Computed values

Q: What does r2SCAN+rVV10 give for a (111)-oriented BaTiO$_{3}$/CaTiO$_{3}$ perovskite superlattice (alternating 3 and 1 cation planes, zero stress, space group P1) (remark: not checked against measurements)?
A: The ECN of Ca is 7.8, the maximum calcium offset with respect to its site in the ideal structure is 0.46 angstrom, the average bond length at the Ti sites is 1.947 angstrom, the shortest Ti bond length is 1.816 angstrom, the ECN of Ti is 5.3 and the maximum titanium offset with respect to its site in the ideal structure is 0.21 angstrom.

Q: What does LC-ωPBE-D3(BJ)/SMD//B3LYP-D4 give for Hf–O bond cleavage of the Hf(OH)$_{3}$–OAl(OH)$_{2}$(H$_{2}$O) cluster (a doped/mixed HfO$_{2}$ model) by HF$_{2}$⁻ in water (explicit solvation by 3 further H2O, 1 mol dm⁻³ etchant, mechanism in which the metal first coordinates the new ligand) (remark: this method missed its lab check; the metal has fewer neighbors than in many solids, so may react far more easily than its film; the metal may hold too few waters; ωB97M-V's barriers on metals are below measured ones; forms with a further bridge, which can be much lower, were left out)?
A: The effective activation Gibbs energy at 25 °C (maximum rise above the lowest preceding minimum, reactants included) is 43.6 kJ/mol and the log10 of the per-bond transition state theory rate in s⁻¹ at 25 °C in 1 M etchant is 5.2.

Q: What does r2SCAN ΔSCF on r2SCAN+rVV10 geometries give for a surface Al atom (bonded to H and 3 O; 0.5 Å above the adsorbate-free surface's top heavy atom) beside the adsorbed product of the step SiH3* → SiH2* + H* (earlier: SiH3(NiPr2) dissociates at its bond to NiPr2) on pristine α-Al$_{2}$O$_{3}$(0001) (surface concentration Γ = 0.73 nm⁻²) (remark: its lab check passed, but had no case like this; the product may have lower forms)?
A: The binding energy offset of the aluminum 2p3/2 photoemission peak from the substrate's own peak is -1.29 eV, the initial-state part of BE(Al 2p3/2) − BE(substrate Al 2p3/2) is -1.57 eV and the screening component of the substrate-referenced aluminum 2p3/2 binding-energy shift is 0.28 eV.

Q: What does r2SCAN+rVV10 give for the band of the C-H stretch of CH3 bonded to N (the lower in wavenumber of 2 such; 2 modes per cell) at the reacting site before the step NMe2* + H* → HNMe2 (earlier: HNMe2 dissociates at a bond to H) on bare molybdenum (110) substrate (1.1 nm² supercell)?
A: The mean bond distance of the stretching bonds is 1.105 angstrom and the Cartesian interatomic force constant along the bond is 25.8 eV/Å².

Q: What does GGA-PBEsol give for a single Au adatom on 3% biaxially tensile-strained Al(111) (remark: not checked against measurements)?
A: The minimum activation energy for surface diffusion by hopping is 0.063 eV and the exchange diffusion barrier with a surface atom is 0.331 eV.

Task: estimate the optB88-vdW//rev-vdW-DF2 result for the reaction Al(N(CH3)2)Cl2* → Al(N(CH3)2)Cl* + Cl* on Al/Cu-terminated θ-CuAl2(101) (remark: the same calculation in rev-vdW-DF2 missed its lab check).
Answer: forward activation barrier from the adsorbed reactant 0.45 eV and TS energy vs. gas-phase reactant -1.75 eV

Task: estimate the r²SCAN result for an O dangling bond (backed by one Si) with added F near the interface of SiO2 on Si(001) (4.0 Å into the amorphous SiO2 from interface 1) (remark: one site in one model; the site was built around H, so may be tight; a lower structure may be missing; the passivant doesn't stay bonded at the defect; the defect moves or rebonds away from this site; not checked against measurements).
Answer: E$_{b}$ (>0 bound) vs. interstitial F at 4.3 Å in a-SiO$_{2}$, E$_{F}$ = E$_{VBM}$(Si) -0.79 eV, E$_{b}$,F (positive if bound) w.r.t. interstitial F 4.3 Å into amorphous SiO$_{2}$ at mid-gap E$_{F}$ of Si -1.05 eV and E$_{b}$,F (positive if bound) w.r.t. interstitial F 4.3 Å into amorphous SiO$_{2}$ at E$_{F}$ = E$_{C}$(Si) -1.05 eV

Q: What does r²SCAN give for the W knock-on in WS$_{2}$ (2H polytype, 6-fold S-coordinated, 150-atom supercell at 0 K, r2SCAN+rVV10 lattice constants, recoil along [-0.32 1 -0.68 -0.47], 16° from the nearest bond direction, impact parameter 0.7 Å to the S atom 2.3 Å ahead, single trajectory at a 18.8 eV recoil) (remark: not checked against measurements)?
A: The excess potential energy ΔE$_{pot}$ over the pristine lattice at the trajectory's highest-energy snapshot is 15.51 eV.

Task: estimate the LDA on r2SCAN+rVV10 geometries result for a free-standing (-111) film of 6 cation layers cut from monoclinic (P21/c) Hf0.5Zr0.5O2 (Hf and Zr in alternate planes, with 2 H2O taken up on each face, doped with 1 La for Hf and 1 interstitial H per 44 Å² cell, dopants in the outermost cation layer at the face with the higher vacuum level before doping) (remark: not checked against measurements).
Answer: solution energy with chemical potentials set by H$_{2}$O, hexagonal La$_{2}$O$_{3}$ and monoclinic HfO$_{2}$ -0.869 eV per La

Task: estimate the r2SCAN+rVV10//rev-vdW-DF2 result for cyclo[C(CH$_{3}$)(SiCl)CHCHCHCH]* → cyclo[C(CH$_{3}$)(Si)CHCHCHCH]* + Cl* on the Si-terminated HfSi(210) surface (b < c < a setting) (remark: the same calculation in rev-vdW-DF2 missed its lab check).
Answer: forward activation barrier from the adsorbed reactant 0.30 eV

Task: estimate the PBEsol ΔSCF on r2SCAN+rVV10 geometries result for an F atom (in ClF; bonded to Cl) of reacted ClF3 (split into ClF (on O) and 2 × F (on Hf)) on clean monoclinic HfO$_{2}$(001) surface (surface concentration Γ = 0.95 nm⁻²) (remark: not checked against measurements; the surface is metastable, as it has a lower form; other products may be lower; less sure, as electrons probably drifted into a level that the hole pulls down).
Answer: F 1s core-electron binding-energy shift relative to molecular ClF$_{3}$ in the gas phase, F bound to Cl, mean over 3 atoms -3.24 eV

Q: What does r²SCAN give for BN (10$\bar{1}$0) [P6$_{3}$mc] (wurtzite-type, 19.8 Å slab model cut between layers spaced 1.47 Å apart, boron and nitrogen in both surface layers, geometry optimized in the (1×1) cell, boron atom lying 0.17 Å deeper than the outermost atom)?
A: The outward displacement from the ideal bulk position is -0.22 angstrom, the in-plane displacement from the bulk position is 0.12 angstrom, the Bader charge is 2.22 e and the d$_{min}$(B-N) is 1.387 angstrom.

Q: What does r²SCAN give for a substitutional P impurity at the O site in β-Ga$_{2}$O$_{3}$ [C2/m] (4-fold Ga-coordinated O site, mean distance 2.01 Å, total magnetic moment 1 μB for q = +4 and 0 μB for q = +3) (remark: it has rearranged away from the named sites; one charge is never the lowest (negative U); the same atoms are lower as another defect; an unsure charge correction)?
A: The ΔQ (+4/+3) is 7.28 amu^½ Å and the largest shift in atomic position between the relaxed +4 and +3 charge states is 0.78 angstrom.

Q: What does r2SCAN + T-matrix and Boltzmann transport give for a Pt interstitial in 3C-SiC (N$_{defect}$ = 1e20 cm^-3, charge state +2, free-carrier scattering omitted) (remark: this method missed its lab check on dopants that give free carriers; the defect's scattering is probably a little low)?
A: The mean phonon-defect scattering rate τ⁻¹ at a frequency of 2 THz is 11 ns⁻¹, the mean phonon-defect scattering rate τ⁻¹ at a frequency of 3 THz is 550 ns⁻¹, the mean phonon-defect scattering rate τ⁻¹ at a frequency of 4 THz is 200 ns⁻¹, the mean phonon-defect scattering rate τ⁻¹ at a frequency of 6 THz is 72 ns⁻¹, the mean phonon-defect scattering rate τ⁻¹ at a frequency of 8 THz is 170 ns⁻¹ and the mean phonon-defect scattering rate τ⁻¹ at a frequency of 12 THz is 150 ns⁻¹.

Q: What does rev-vdW-DF2//r2SCAN+rVV10 give for the reaction Cu(Me2amd)2* + 2 H* (on O) → Cu vacancy holding 2 H + Cu(Me2amd)2(g) (Me2amd = N,N'-dimethylacetamidinate) at a top Cu atom (originally bonded to 3 O) on bare CuO(111) (1.39 nm² cell) (remark: not checked against measurements; a state may be metastable; another spin state is close in energy; crowded by its periodic images; its electronic state is in doubt; r2SCAN+rVV10 distorts this crystal's cell)?
A: The energy required for desorption of the etch product is 2.77 eV.

Q: What does r2SCAN ΔSCF on r2SCAN+rVV10 geometries give for a surface Si atom (bonded to 3 O, and to N of the adsorbate; 1.8 Å below the adsorbate-free surface's top heavy atom) beside reacted ZrCp(NMe2)3 (split into C9H17FN2Zr (with F from the slab, with no bond to the surface) and C2H6N (on Si)) on F-covered α-cristobalite SiO$_{2}$(101) (F coverage = 4.9 nm⁻²) (surface concentration Γ = 0.61 nm⁻²) (remark: its lab check passed, but had no case like this; other products may be lower)?
A: The BE(Si 2p3/2) relative to E$_{vac}$ of the surface prior to adsorption (single-line experimental calibration) is 108.78 eV, the binding energy offset of the silicon 2p3/2 photoemission peak from the substrate's own peak is -1.00 eV, the initial-state part of BE(Si 2p3/2) − BE(substrate Si 2p3/2) is -0.73 eV and the screening component of the substrate-referenced silicon 2p3/2 binding-energy shift is -0.27 eV.